First-principles data

Compound; Space group; Case; Method; Remark; Result
diamond cubic silicon; #227; (Al_Si–Au_Si) defect complex, total spin moment of 2 μB in the 0 charge state and 1 μB in the -1 charge state; HISS; "the spin is unsure; such barriers missed their lab check, and real ones can be far lower"; "Marcus capture barrier (electron capture at charge 0) 0.41 eV; Marcus capture barrier (hole capture at charge -1) 0.49 eV"
beta-silicon nitride; #176; As_Si, total spin moment of 0 μB in the -1 charge state and 1 μB in the -2 charge state; HISS; "it has rearranged away from the named sites; one charge is never the lowest (negative U); the carrier changes its orbital on the way; such barriers missed their lab check, and real ones can be far lower"; "Marcus capture barrier (electron capture at charge -1) 0.08 eV; Marcus capture barrier (hole capture at charge -2) 2.07 eV"
monoclinic HfO2; P21/c; Sr on Hf's site, net spin 0 μB at charge 0 and 1 μB at charge -1, in a metastable form at charge 0; HISS; "one charge is never the lowest (negative U); the host also self-traps holes; from an extrapolated curve; such barriers missed their lab check, and real ones can be far lower"; Marcus capture barrier (hole capture at charge -1) 0.30 eV
diamond-cubic germanium; #227; Pt_Ge, total spin moment of 0 μB in the 0 charge state and 1 μB in the -1 charge state; HSE06 hybrid DFT; "the spin is unsure; the carrier changes its orbital on the way; such barriers missed their lab check, and real ones can be far lower"; Marcus capture barrier (electron capture at charge 0) 0.06 eV
monoclinic zirconia; #14; Hg_Zr, spin state with total moment 0 μB for defect charge 0 and 1 μB for defect charge -1, metastable form of the defect at charge 0; HISS; "a lower electronic state was found; one charge is never the lowest (negative U); the carrier changes its orbital on the way; such barriers missed their lab check, and real ones can be far lower"; Marcus capture barrier (electron capture at charge 0) 1.56 eV
beta-gallium oxide; -; W_Ga, Ga site with 6 O ligands, mean bond length 2.00 Å, net spin moment 0 μB when the charge is +3 and 1 μB when it is +2; DD-r²SCAN; such barriers missed their lab check, and real ones can be far lower; Marcus capture barrier (electron capture at charge +3) 0.72 eV
4H-silicon carbide; #186; Moᵢ, total spin moment of 2 μB in the +2 charge state and 1 μB in the +1 charge state; DD-r²SCAN; "the spin is unsure; such barriers missed their lab check, and real ones can be far lower"; Marcus capture barrier (hole capture at charge +1) 0.42 eV
α-gallium nitride; -; Pt_Ga, total spin moment of 3 μB in the 0 charge state and 2 μB in the -1 charge state; HISS; "the carrier changes its orbital on the way; such barriers missed their lab check, and real ones can be far lower"; "Marcus capture barrier (electron capture at charge 0) 0.23 eV; classical capture barrier from the configuration-coordinate curves (hole capture at charge -1) 2.05 eV; Marcus capture barrier (hole capture at charge -1) 1.89 eV"
ZB indium phosphide; -; Au_In, total spin moment of 2 μB in the 0 charge state and 1 μB in the -1 charge state; r2SCAN meta-GGA; "the spin is unsure; such barriers missed their lab check, and real ones can be far lower"; "Marcus capture barrier (electron capture at charge 0) 0.73 eV; Marcus capture barrier (hole capture at charge -1) 0.15 eV"
bixbyite In2O3; Ia-3; vacancy of In, on the In site with 6 O neighbours at a mean 2.19 Å, net spin 3 μB at charge +2 and 2 μB at charge +1; DD-r²SCAN; "the same atoms are lower as another defect; the spin is unsure; the host also self-traps holes; such barriers missed their lab check, and real ones can be far lower"; Marcus capture barrier (hole capture at charge +1) 0.00 eV
InGaZnO4; P2/m; Tc on Ga's site, with its cations ordered, net spin 3 μB at charge +1 and 4 μB at charge 0; HSE06 hybrid DFT; "from an extrapolated curve; such barriers missed their lab check, and real ones can be far lower"; "Marcus capture barrier (electron capture at charge +1) 0.19 eV; Marcus capture barrier (hole capture at charge 0) 0.36 eV"
alpha-quartz silica; #154; (Hf_Si–Hᵢ) defect complex, total spin moment of 0 μB in the +1 charge state and 1 μB in the 0 charge state; HSE06 hybrid DFT; "one charge is never the lowest (negative U); such barriers missed their lab check, and real ones can be far lower"; "Marcus capture barrier (electron capture at charge +1) 0.01 eV; classical capture barrier from the configuration-coordinate curves (hole capture at charge 0) 2.15 eV; Marcus capture barrier (hole capture at charge 0) 2.15 eV"
sinoite (disilicon dinitride oxide); -; Al_Si, total spin moment of 1 μB in the 0 charge state and 0 μB in the -1 charge state; DD-r²SCAN; "the carrier changes its orbital on the way; such barriers missed their lab check, and real ones can be far lower"; Marcus capture barrier (hole capture at charge -1) 0.06 eV
α-Al2O3; R-3c; Pd on Al's site, net spin 2 μB at charge -1 and 1 μB at charge -2; HSE06 hybrid DFT; such barriers missed their lab check, and real ones can be far lower; Marcus capture barrier (electron capture at charge -1) 0.13 eV
cubic gallium arsenide; -; Irᵢ, spin state with total moment 2 μB for defect charge +1 and 1 μB for defect charge 0, metastable form of the defect at charge +1; HSE06 hybrid DFT; "the spin is unsure; such barriers missed their lab check, and real ones can be far lower"; Marcus capture barrier (hole capture at charge 0) 0.01 eV
zinc-blende Si₀.₅Ge₀.₅; -; (Ga_Si–V_Si) defect complex, ordered alloy, total magnetic moment 1 μB for q = 0 and 0 μB for q = -1; HISS; "the same atoms are lower as another defect; the spin is unsure; may be a broken-symmetry spin state; other motions may carry the capture; one vibration describes it poorly; such barriers missed their lab check, and real ones can be far lower"; Marcus capture barrier (hole capture at charge -1) 0.06 eV